Computed values

The (10-10) surface of Mg6AuBi2 [P-62m] (19.8 Å film) was studied in r2SCAN, where its density of states within about 0.2 eV of the Fermi level equals 0.143 states/eV per atom.
the Ta2Nb (100) surface [I4/mmm, No. 139] (t_film = 8.2 Å) was studied in PBEsol, where its density of states within about 0.2 eV of the Fermi level equals 0.910 states/eV per atom.
the TaSn (001) surface [P213, No. 198] (t_film = 5.4 Å) was studied in r2SCAN+SOC, where its density of states within about 0.2 eV of the Fermi level equals 0.629 states/eV per atom.
The (100) surface of SrMg4 [I4/m] (10.8 Å film) was studied in PBEsol (remark: doubtful: the cells may differ in a second way, such as a distortion that only some of them made, so their differences needn't come from the stated change), where its density of states within about 0.2 eV of the Fermi level equals 0.647 states/eV per atom.
Within PBEsol, the MgGa5 (110) surface [C2/m, No. 12] (t_film = 7.3 Å) is found to have a density of states within about 0.2 eV of the Fermi level of 0.286 states/eV per atom.
Within LDA, a (10-10)-oriented film of K2AlF6 (film thickness ~10 Å, plane indexed on the ordered lattice, Na replacing the outermost K atoms) is found to have a density of states within about 0.2 eV of the Fermi level of 1.229 states/eV per atom.
A (100)-oriented film of Fe2Co3Ni2 (film thickness ~8 Å, plane indexed on the ordered lattice) was studied in N12, where its density of states within about 0.2 eV of the Fermi level equals 1.057 states/eV per atom, its spin polarisation near the Fermi level equals -66.67 % and its largest spin moment on one atom equals 2.821 μB.
Within r2SCAN, the Zr3PtCu2Al3 (10-10) surface [P-62m, No. 189] (t_film = 11.4 Å) is found to have a density of states within about 0.2 eV of the Fermi level of 0.601 states/eV per atom.
Within PBEsol, Ti3V [Cmcm] is found to have a density of states within about 0.2 eV of the Fermi level of 1.243 states/eV per atom.
Mn2Ni4Zn3 [C2/m] was studied in r2SCAN, where its density of states within about 0.2 eV of the Fermi level equals 0.459 states/eV per atom, its spin polarisation near the Fermi level equals -13.63 % and its largest spin moment on one atom equals 3.596 μB.
The (10-10) surface of SrCu3Si2 [P63/mmc] (7.0 Å film) was studied in optPBE-vdW, where its density of states within about 0.2 eV of the Fermi level equals 0.466 states/eV per atom.
Within vdW-DF3-opt2, Ta5W4Zn [P4/mmm, No. 123] is found to have a density of states within about 0.2 eV of the Fermi level of 0.694 states/eV per atom.
Within PBEsol, MgTiZn [P4/nmm, No. 129] is found to have a density of states within about 0.2 eV of the Fermi level of 0.673 states/eV per atom, a shear modulus (Hill average) of 44.31 GPa, a Young's modulus (Hill average) of 109.7 GPa, an elastic constant C11 of 102.0 GPa, an elastic constant C12 of 54.21 GPa and an elastic constant C13 of 51.50 GPa.
Within PBEsol, the scandium digermanide (001) surface [Cmcm, No. 63] (t_film = 3.8 Å) is found to have a density of states within about 0.2 eV of the Fermi level of 0.253 states/eV per atom.
Within r2SCAN, a (100) film of HfTiC2 (about 10 Å thick ({110} on the underlying cubic axes), with Cr for the outermost Ti) is found to have a density of states within about 0.2 eV of the Fermi level of 0.254 states/eV per atom, a spin polarisation near the Fermi level of 41.79 % and a largest spin moment on one atom of 2.484 μB.
the Nb4GaC2P (11-20) surface [P-6m2, No. 187] (t_film = 8.0 Å) was studied in PBEsol, where its density of states within about 0.2 eV of the Fermi level equals 0.646 states/eV per atom.